[transition-state theory on optB88-vdW//r2SCAN+rVV10] amorphous SiO2 with 4.1 OH per nm², reaction O-H* + MoCl5 → O-MoCl4* + HCl at a full inhibitor layer of 2,2,6,6-tetramethyl-3,5-heptanedione (enol) (bound by Hthd + OH* → C11H19O2* + H2O; 1.4 per nm²), 1.45 nm² cell, gas at 10 Pa (remark: not checked against measurements; one patch of a glass that a learned potential made; the reference layer relaxed to a lower form; the slab has a lower form; with estimated vibrations): activation energy of the reaction from the adsorbed state, from the local Arrhenius slope at 400 °C = 1.03 eV, common logarithm of the forward reaction rate coefficient (per second, from the adsorbed state) at 400 °C = 3.5, log10 of the reverse rate constant in s⁻¹ at 400 °C = 10.0, log10 of the reactive sticking coefficient at 400 °C = -7.7